| Crystal | Symmetry | experimental value | Method | Remark | Result |
|---|---|---|---|---|---|
| B5 Co1 Ta3 | P-62m | - | DFT-r2SCAN | - | bulk modulus 305 GPa |
| GaP1−xSbx (x = 0.5)/AlP heterojunction (substrate: GaAs0.625P0.375(110)) | - | - | HSE06 with spin–orbit coupling | - | electron barrier from the first layer into the second -0.0817 eV; hole barrier from the first layer into the second 1.49 eV; calculated first layer's gap 0.725 eV; calculated second layer's gap 2.14 eV |
| MoO3 (100) with a Ru (10-10) overlayer | - | - | r2SCAN+rVV10 | this method failed a lab check: work of separation | work of separation 1.33 J/m² |
| Ba in contact with amorphous Al2O3 | - | - | DFT-r2SCAN | a learned potential made the glass | work function of the parted electrode 2.33 eV |
| Li2S (111) with an Al (110) overlayer | - | - | r2SCAN+rVV10 | this method failed a lab check: work of separation | work of separation 0.371 J/m² |
| Ti on InP(110) | - | Ti on InP: Schottky barrier for electrons = 0.48 eV (n-type Schottky diode), Schottky barrier for holes = 0.74 eV (p-type) | r2SCAN with HSE06 band edges | this method failed a lab check: a barrier's change between two contacts on one III–V crystal; this method failed a lab check: a barrier's change between two nitrides or other such compounds on Si or Ge | electron barrier 0.278 eV; hole barrier 1.06 eV |
| Pa-3 CuS2(110) on Fm-3m Na2Te(110) | - | - | r2SCAN+rVV10 | - | shortest distance across 2.46 Å; interface dipole 1.59 eV |
| Fe3 Mn2 Si1 | R-3m | - | DFT-r2SCAN | - | energy of formation -0.1 eV per atom |
| P63/mmc AgCoO2(0001) on P63/mmc WS2(0001) | - | - | r2SCAN+rVV10 | - | work of separation 1.11 J/m²; shortest distance across 2.30 Å; interface dipole -0.257 eV |
| CaWO4 (112)/LaVO4 (001) | - | - | r2SCAN+rVV10 with HSE06 band edges | - | valence offset (film less substrate) 0.181 eV; conduction offset (film less substrate) 0.643 eV |
| ZnWO4 (010) (wolframite structure)–Ni (001) interface | - | - | r2SCAN+rVV10 with HSE06 band edges | - | electron barrier 0.579 eV |
| Na2AlSi3ON5 | Pc | - | DFT-r2SCAN | - | net moment 0.0 μB per atom |
| AgNbO3/NaSbO3 on NdGaO3(001) | - | - | a dielectric-dependent hybrid with spin–orbit coupling | - | hole barrier from the first layer into the second 1.82 eV; calculated first layer's gap 2.06 eV; calculated second layer's gap 3.60 eV |
| (103)-oriented Ir1 Th2 Zr2 surface | I4/mmm | - | DFT-r2SCAN | - | work function 3.2 eV |
| BaWO4 (112) with an Au (111) overlayer, lattice match 3 | - | - | r2SCAN+rVV10 | - | shortest distance across 2.29 Å; interface dipole 0.419 eV |
| 4H SiC (11-20) with a Ge2ON2 (110) overlayer | - | - | r2SCAN+rVV10 | - | work of separation 3.44 J/m²; shortest distance across 1.79 Å; interface dipole -0.871 eV |
| ThO2 (111) with an Ir2P (111) overlayer | - | - | r2SCAN+rVV10 | - | shortest distance across 2.13 Å; interface dipole 1.62 eV |
| AlO2H (100) with a tetragonal GeO2 (100) overlayer | - | - | r2SCAN+rVV10 | - | work of separation 2.02 J/m²; shortest distance across 1.97 Å; interface dipole 1.47 eV |
| K3Sb (10-10) with a LaPb3 (111) overlayer, lattice match 2 | - | - | r2SCAN+rVV10 | - | shortest distance across 3.29 Å; interface dipole 1.88 eV |
| SrGa12O19 | P63/mmc | - | DFT-r2SCAN | - | shear modulus 85 GPa; Young's modulus 224 GPa |
| CaSc2O4 (001) with a ScN (100) overlayer | - | - | r2SCAN+rVV10 | - | work of separation 2.16 J/m²; shortest distance across 2.11 Å; interface dipole -1.07 eV |
| InI (010) with a FeNi3 (100) overlayer | - | - | r2SCAN+rVV10 | - | shortest distance across 2.61 Å; interface dipole 1.54 eV |
| SrHfO3 (010) with a Pt (100) overlayer, lattice match 2 | - | - | r2SCAN+rVV10 | this method failed a lab check: work of separation | work of separation 1.70 J/m² |
| NaCl (100) with a Ru (0001) overlayer, lattice match 2 | - | - | r2SCAN+rVV10 | - | shortest distance across 2.86 Å; interface dipole 1.55 eV |